Calculated properties

1. amorphous form of InGaZnO4, O atom (bonded to 1 In, 2 Ga and 1 Zn; 3.15 Å from the defect) at an O vacancy (charge 0; the missing O was bonded to 1 In, 1 Ga and 2 Zn; nearest metals Zn at 1.5 Å, Ga at 2.0 Å, Zn at 2.3 Å, In at 2.9 Å and Ga at 3.3 Å): HSE06 on r2SCAN geometries (remark: such values missed their lab check; a learned potential made the glass) ¹⁷O quadrupole coupling C_Q (eQV_zz/h) 1.27 MHz